{"compound": "BaSr2SnO", "space_group": "P4/mmm, no. 123", "method": "MS-B86bl", "energy relative to the composition-weighted average of Ba3SnO and Sr3SnO in their Pm-3m forms [meV per atom]": 18.73}
{"compound": "Nb2NiAl3", "space_group": "P63/mmc, no. 194", "method": "PET-OMat-S (machine-learned potential)", "enthalpy of formation [eV atom⁻¹]": -0.51}
{"compound": "IrAl3", "space_group": "Cmcm, no. 63", "system": "(001) facet, 16.9 Å film", "method": "r2SCAN", "mean NN distance [Å]": 2.553, "film thickness (nucleus to nucleus) [Å]": 16.27, "min. internuclear distance [Å]": 2.525}
{"compound": "Ti2Ru3Ir3Al4", "space_group": "Imm2, no. 44", "system": "Rh atom occupying an Ir lattice site (next to 6 Al, 4 Ir, 2 Ru and 2 Ti), 1 in 6", "method": "OFR2", "remark": "doubtful: it includes the strain energy of another functional's geometry", "substitution energy E_sub [eV]": -0.08}
{"compound": "Fe2Pt2Ni5", "space_group": "C2/m", "method": "r2SCAN", "volume [Å3/atom]": 12.1}
{"compound": "MgCN2", "space_group": "R-3m, no. 166", "system": "(11-20) facet, 6.5 Å film", "method": "MGGAC", "ionization potential (IP) [eV]": 6.01}
{"compound": "ordered ZrSe1.75S0.25", "space_group": "R3m, no. 160", "method": "PET-OMAD-S (machine-learned potential)", "enthalpy of formation [eV atom⁻¹]": -1.37}
{"compound": "PtAgBi6", "space_group": "R-3, no. 148", "system": "(11-20) facet, 7.0 Å film", "method": "PBEsol", "DOS near EF (about ±0.2 eV) [states/eV per atom]": 0.400}
{"compound": "InSnBi", "system": "(100) film, about 9 Å thick, with Au for the outermost In", "method": "GAM", "workfunction [eV]": 4.04}
{"compound": "Ca3Pt2In3", "space_group": "P-62m", "method": "r2SCAN", "volume [Å3/atom]": 24.5}
{"compound": "FrY2F7", "space_group": "Cmmm, no. 65", "system": "neutral F vacancy defect (site 2 of 3), 30-atom cell", "method": "r2SCAN", "net spin magnetic moment per cell [Bohr magnetons]": 1, "highest spin magnetic moment among all atomic sites [Bohr magnetons]": 0.054}
{"compound": "Fe3Si", "space_group": "Fm-3m, no. 225", "system": "Au atom occupying a Si lattice site, 1 in 8", "method": "PBEsol", "substitution energy E_sub [eV]": 2.94}
{"compound": "Mg3Y3PdCu2", "space_group": "P-62m, no. 189", "method": "r2SCAN", "volume [Å3/atom]": 21.5}
{"compound": "TiVMo2N4", "space_group": "P3m1, no. 156", "method": "PBEsol", "DOS near EF (about ±0.2 eV) [states/eV per atom]": 0.511, "VRH shear modulus G [GPa]": 232.8, "aggregate Young's modulus Y (VRH) [GPa]": 570.3, "single-crystal elastic constant C11 [GPa]": 613.4, "single-crystal elastic constant C12 [GPa]": 183.2, "single-crystal elastic constant C13 [GPa]": 189.9}
{"compound": "Au3In", "system": "(001) film, about 10 Å thick, with Sn for the outermost In", "method": "LDA+SOC", "workfunction [eV]": 4.95}
{"compound": "Rb2TeBr4I2", "space_group": "I4/m, no. 87", "method": "HSE06", "unit-cell edge length a [Å]": 7.945, "unit-cell edge length c [Å]": 11.61, "volumetric mass density [g/cm^3]": 3.952, "mean NN distance [Å]": 2.967, "min. internuclear distance [Å]": 2.709}